Computed values

| Formula | Space group | Case | Functional | Remark | Calculated band gap [eV] |
|---|---|---|---|---|---|
| ZnTe0.111S0.889 | F-43m, No. 216 | chemically disordered alloy | DFT-HSE06 | - | 2.76 |
| ordered Sn0.75Ge0.25Te | P4/mmm, No. 123 | - | r2SCAN+rVV10 | - | 0.00 |
| La0.1Y0.9NbO4 | C2/c, No. 15 | chemically disordered alloy | DFT-HSE06 | - | 5.25 |
| Ni0.75Mg1.25GeO4 | Fd-3m, No. 227 | chemically disordered alloy | DFT-HSE06 | - | 4.21 |
| Ca0.25Sr0.75SnO3 | Pnma, No. 62 | chemically disordered alloy | DFT-HSE06 | - | 3.67 |
| Ni1.167Zn1.833V2O8 | Cmce, No. 64 | chemically disordered alloy | DFT-HSE06 | - | 4.12 |
| Ti0.641Zr0.359S2 | P-3m1, No. 164 | chemically disordered alloy | DFT-HSE06 | - | 1.06 |
| As2Te1.889Se1.111 | C2/m | random alloy | DFT-HSE06 | - | 0.80 |
| Ga1.75Sb0.25O3 | C2/m, No. 12 | chemically disordered alloy | DFT-HSE06 | The cell didn't keep the structure that is given, since its atoms moved up to 1.1 Å from their sites, so its values are those of a distorted form | 2.51 |
| Bi12Ti0.667Sn0.333O20 | I23, No. 197 | chemically disordered alloy | DFT-HSE06 | - | 3.52 |
| MgTe0.489Se0.511 | F-43m, No. 216 | chemically disordered alloy | DFT-HSE06 | - | 3.09 |
| Mg0.733Zn0.267SiAs2 | I-42d, No. 122 | chemically disordered alloy | DFT-HSE06 | - | 1.82 |